First-principles data

r2SCAN gives the (01-18) facet of B1 Se3 Y4 (R-3m) a surface energy γ of 0.7 J/m².